Simulation summary

Crystal & Case & Functional & Remark & Result \\
\hline
isolated slab with 6 metal-atom layers built from bulk P42/nmc HfO2 in the (101) orientation & 3.6 × 3.6 × 5.2 Å indexing cell, 2 H2O per face, 2 Hf replaced by Al and 1 missing O per 45 Å² cell, dopants in the middle layers & PBEsol on r²SCAN+rVV10 geometries & not checked against measurements & energy of solution with corundum consumed and monoclinic HfO2 released 0.557 eV per Al \\
a free-standing (001) film of 6 cation layers cut from monoclinic (P21/c) ZrO2 & 2×1 cell, bare, doped with 1 Al for Zr and 1 interstitial H per 54 Å² cell, dopants in the second cation layer & LDA on r²SCAN+rVV10 geometries & not checked against measurements & dissolution energy of aluminium from α-alumina and H2O, with monoclinic ZrO2 as by-product -0.035 eV per Al; change in E_vac(dopant side) − E_vac(far side) due to doping -0.11 eV \\